Calculated properties

crystal & space group & system & theory & result & measured \\
\hline
B$_{7}$N$_{4}$P$_{3}$ & I-4m2, no. 119 & - & GFN1-xTB (tight binding) & frequency of the lowest Γ-point optical mode (negative values denote imaginary frequencies) 174.8 cm-1 & - \\
Cd4SeSPo2 & I-4 & - & DFT (r2SCAN) & frequency of the lowest Γ-point optical mode (negative values denote imaginary frequencies) 30.72 cm-1 & - \\
chalcopyrite MgSiN$_{2}$ & - & - & DFT (r2SCAN) & frequency of the lowest Γ-point optical mode (negative values denote imaginary frequencies) 301.4 cm-1; average lattice thermal conductivity at 300 K 63.44 W/(m·K); 300 K lattice thermal conductivity (LTC) transverse to the c axis 65.70 W/(m·K); c-axis phonon thermal conductivity κ$_{ph}$ at T = 300 K 58.93 W/(m·K); isotopically pure lattice thermal conductivity κ$_{pure}$ at 300 K, averaged over x, y and z 67.77 W/(m·K) & MgSiN2 (Pna21): thermal conductivity = 23 W/(m K) (ceramic, 300 K), thermal conductivity = 21.9 W/(m K) (ceramic) \\
MgAsSe$_{2}$Br & C2/m, no. 12 & - & PET-OMat-S (machine-learned potential) & frequency of the lowest Γ-point optical mode (negative values denote imaginary frequencies) 36.87 cm-1; average lattice thermal conductivity at 300 K 1.253 W/(m·K); isotopically pure lattice thermal conductivity κ$_{pure}$ at 300 K, averaged over x, y and z 1.263 W/(m·K) & - \\
TaRu$_{3}$In$_{2}$ & P4/mmm, no. 123 & - & DFT (r2SCAN) & frequency of the lowest Γ-point optical mode (negative values denote imaginary frequencies) 83.64 cm-1 & - \\
Sr2GeSe4 & P21/m & - & DFT (r2SCAN) & frequency of the lowest Γ-point optical mode (negative values denote imaginary frequencies) -44.13 cm-1; mean electronic dielectric constant ε$_{∞}$ 5.374; long-wavelength index of refraction (isotropic average) 2.318 & - \\
NaMoCl6 & R-3 & +2% uniaxial strain along [0001] & DFT (r2SCAN) & frequency of the lowest Γ-point optical mode (negative values denote imaginary frequencies) -375.8 cm-1 & - \\
K$_{3}$LuNb$_{2}$O$_{8}$ & P-3m1, no. 164 & - & SevenNet-0 (machine-learned potential) & frequency of the lowest Γ-point optical mode (negative values denote imaginary frequencies) -44.76 cm-1 & - \\
BaPbTe2 & R3m & - & PET-MAD-S 1.6 (machine-learned potential) & frequency of the lowest Γ-point optical mode (negative values denote imaginary frequencies) 42.44 cm-1; average lattice thermal conductivity at 300 K 0.875 W/(m·K); 300 K lattice thermal conductivity (LTC) transverse to the c axis 0.847 W/(m·K); c-axis phonon thermal conductivity κ$_{ph}$ at T = 300 K 0.931 W/(m·K); isotopically pure lattice thermal conductivity κ$_{pure}$ at 300 K, averaged over x, y and z 0.877 W/(m·K) & - \\
Pt & R-3m, no. 166 & - & hybrid DFT (HSE06) & frequency of the lowest Γ-point optical mode (negative values denote imaginary frequencies) -26.70 cm-1 & - \\
rock-salt SnTe & Fm-3m & -2.25% uniaxial strain along [001] & DFT-PBEsol & frequency of the lowest Γ-point optical mode (negative values denote imaginary frequencies) 32.65 cm-1 & - \\
La$_{3}$Sb$_{2}$Te & P-3m1, no. 164 & - & hybrid DFT (HSE06) & frequency of the lowest Γ-point optical mode (negative values denote imaginary frequencies) 68.26 cm-1 & - \\